When mode I cleavage on (01-12) in tungsten monocarbide (WC) in #187 (WC-type structure, cut between atomic planes 0.41 Å apart, with C outermost on one side and W on the other) is calculated with r²SCAN (remark: r2SCAN probably overstates the clean faces' magnetism), the largest atomic magnetic moment (at a rigid opening of 2.6 Å) is 0.37 μB, the largest atomic magnetic moment (at a rigid opening of 3.6 Å) is 0.44 μB and the largest atomic magnetic moment (rigidly separated, far apart) is 0.39 μB. When a free-standing 4.1 nm thick (001) film of TaAs in I41md (28 atomic layers, unlike faces with the top one Ta-terminated) is calculated with PBEsol on rescaled r2SCAN geometries (remark: the relaxation wasn't fully converged), the largest atomic magnetic moment is 0.51 μB, the lowest atomic magnetic moment (negative if opposed to the largest) is 0.00 μB and the net sum of the atomic magnetic moments (per 28-atom cell) is 0.54 μB. When a free-standing [10-10] NW (diameter 0.82 nm) of tantalum heminitride (Ta₂N) in #164 (21 atoms per repeat, as Ta14N7) is calculated with RPBE on rescaled r2SCAN geometries (remark: another spin state competes), the largest atomic magnetic moment is 0.24 μB, the lowest atomic magnetic moment (negative if opposed to the largest) is -0.12 μB and the net sum of the atomic magnetic moments (per 21-atom cell) is 0.48 μB. When an unsupported (111) film with a thickness of 2.31 nm, made of titanium monoaluminide (TiAl) in #123 (indices of the four-atom cell, 10 atomic layers) is calculated with RPBE on rescaled r2SCAN geometries (remark: a lower magnetic state may have been missed; functionals differ widely on its moments), the largest atomic magnetic moment is 0.91 μB, the lowest atomic magnetic moment (negative if opposed to the largest) is -0.09 μB and the net sum of the atomic magnetic moments (per 20-atom cell) is 1.92 μB. When a free-standing [110] NW (diameter 1.19 nm) of Al₂Sc in #227 (33 atoms per repeat, as Al22Sc11) is calculated with RPBE on rescaled r2SCAN geometries, the largest atomic magnetic moment is 0.40 μB, the lowest atomic magnetic moment (negative if opposed to the largest) is 0.00 μB and the net sum of the atomic magnetic moments (per 33-atom cell) is 2.66 μB. When a free-standing 0.47 nm diameter [111] nanowire of Ni in Fm-3m (10 atoms per repeat) is calculated with RPBE on rescaled PBEsol geometries (remark: a lower magnetic state may have been missed), the largest atomic magnetic moment is 0.86 μB, the lowest atomic magnetic moment (negative if opposed to the largest) is 0.77 μB and the net sum of the atomic magnetic moments (per 10-atom cell) is 8.18 μB. We ran r²SCAN on mode I cleavage on (100) in indium monoarsenide (InAs) in #216 (cut between atomic planes 1.53 Å apart, with In outermost on one side and As on the other) and found that its largest atomic magnetic moment (at a rigid opening of 1.4 Å) is 0.26 μB, its largest atomic magnetic moment (at a rigid opening of 1.9 Å) is 0.40 μB, its largest atomic magnetic moment (at a rigid opening of 2.6 Å) is 0.47 μB and its largest atomic magnetic moment (at a rigid opening of 3.6 Å) is 0.48 μB. We ran r²SCAN on cleavage through a sheet of Te on Mo sites in the (100) plane of Mo in Im-3m (2.52 Te per nm² or 1 per 4 primitive cells of the plane, neutral cell, cut between atomic planes 1.58 Å apart) (remark: r2SCAN probably overstates the clean faces' magnetism) and found that its largest atomic magnetic moment (at a rigid opening of 2.2 Å) is 0.57 μB and its largest atomic magnetic moment (rigidly separated, far apart) is 0.58 μB. We ran r²SCAN on mode I cleavage on (0001) in pentatitanium trisilicide (Ti₅Si₃) in #193 (Mn5Si3-type structure, cut between atomic planes 1.28 Å apart, with Ti outermost on one side and Ti and Si on the other) (remark: r2SCAN probably overstates the clean faces' magnetism) and found that its largest atomic magnetic moment (at a rigid opening of 0.45 Å) is 0.37 μB, its largest atomic magnetic moment (at a rigid opening of 0.6 Å) is 0.42 μB, its largest atomic magnetic moment (at a rigid opening of 0.65 Å) is 0.44 μB, its largest atomic magnetic moment (at a rigid opening of 0.8 Å) is 0.50 μB, its largest atomic magnetic moment (at a rigid opening of 1.05 Å) is 0.77 μB and its largest atomic magnetic moment (at a rigid opening of 1.4 Å) is 0.97 μB. When a free-standing [100] NW (diameter 1.17 nm) of OsAl in #221 (24 atoms per repeat, as Al12Os12) is calculated with r²SCAN (remark: magnetic here, unlike the bulk, perhaps spuriously; functionals differ widely on its moments), the largest atomic magnetic moment is 0.60 μB, the lowest atomic magnetic moment (negative if opposed to the largest) is -0.46 μB and the net sum of the atomic magnetic moments (per 24-atom cell) is 1.67 μB. We ran RPBE on rescaled r2SCAN geometries on an unsupported (101) film with a thickness of 1.88 nm, made of Os₂Al₃ in #139 (31 atomic layers, both faces Al-terminated and cut 0.59 Å above the next Al layer) (remark: functionals differ widely on its moments) and found that its largest atomic magnetic moment is 0.22 μB, its lowest atomic magnetic moment (negative if opposed to the largest) is 0.00 μB and its net sum of the atomic magnetic moments (per 31-atom cell) is 0.54 μB. We ran PBEsol on rescaled r2SCAN geometries on a free-standing [0001] NW (diameter 1.01 nm) of niobium disilicide (NbSi₂) in #180 (36 atoms per repeat, as Nb12Si24) (remark: partly reconstructed from the ideal cut; functionals differ widely on its moments; its moments gain little, and may vanish with more k-points) and found that its largest atomic magnetic moment is 0.00 μB.